[DFT (r2SCAN)] Mn3Zn2Ga2(100) surface [C2/m, No. 12], film thickness 13.4 Å: density of states within about 0.2 eV of the Fermi level = 0.515 states/eV per atom, spin polarisation near the Fermi level = -42.16 %, largest spin moment on one atom = 3.633 μB
[hybrid DFT (HSE06)] LaIr4Ge6(001) surface [I-42m, No. 121], film thickness 8.9 Å: density of states within about 0.2 eV of the Fermi level = 0.275 states/eV per atom
[DFT (PBEsol)] TiV2C(010) surface [Cmcm, No. 63], film thickness 13.0 Å: density of states within about 0.2 eV of the Fermi level = 0.859 states/eV per atom
[r2SCAN+SOC] TaRu3Si2 [P4/mmm], (110) surface, 8.2 Å film: density of states within about 0.2 eV of the Fermi level = 0.495 states/eV per atom
[DFT (r2SCAN)] TaCo4Ga3(100) surface [I4/mmm, No. 139], film thickness 10.2 Å: density of states within about 0.2 eV of the Fermi level = 0.457 states/eV per atom, spin polarisation near the Fermi level = -11.96 %, largest spin moment on one atom = 1.311 μB
[r2SCAN+D3(BJ)] Zr2Ti3RuN6(010) surface [C2/m, No. 12], film thickness 4.6 Å: density of states within about 0.2 eV of the Fermi level = 0.732 states/eV per atom
[HISS] Au2AgAl(110) surface [P4/mmm, No. 123], film thickness 4.4 Å: density of states within about 0.2 eV of the Fermi level = 0.467 states/eV per atom
[DFT (LDA)] RuRhZnSn [F-43m, No. 216]: density of states within about 0.2 eV of the Fermi level = 0.310 states/eV per atom, mean Fermi velocity = 7.317 10⁵ m/s
[DFT (PBEsol)] NbCu2(11-20) surface [P6/mmm, No. 191], film thickness 8.5 Å: density of states within about 0.2 eV of the Fermi level = 0.890 states/eV per atom
[DFT (r2SCAN)] TaGe [P213]: density of states within about 0.2 eV of the Fermi level = 0.321 states/eV per atom
[DFT (PBEsol)] Pd5Au2Sb(100) surface [I4/mmm, No. 139], film thickness 10.2 Å: density of states within about 0.2 eV of the Fermi level = 0.580 states/eV per atom
[EV93] Rh3Zn2Al(010) surface [Cmmm, No. 65], film thickness 18.9 Å: density of states within about 0.2 eV of the Fermi level = 0.404 states/eV per atom
[DFT (r2SCAN)] Hf5CoZn4 [P4/mmm], (110) surface, 9.1 Å film: density of states within about 0.2 eV of the Fermi level = 0.795 states/eV per atom
[HISS] Pd4Au4Bi, film, in (100) orientation,, thickness t ≈ 9 Å (ordered-cell indices), Li substitution at the outermost Au sites: density of states within about 0.2 eV of the Fermi level = 0.353 states/eV per atom
[hybrid DFT (HSE06)] TiNb2C(10-10) surface [P63/mmc, No. 194], film thickness 5.3 Å: density of states within about 0.2 eV of the Fermi level = 0.384 states/eV per atom
[DFT (PBEsol)] Y2CuGa [P4/mmm], (110) surface, 9.7 Å film: density of states within about 0.2 eV of the Fermi level = 0.816 states/eV per atom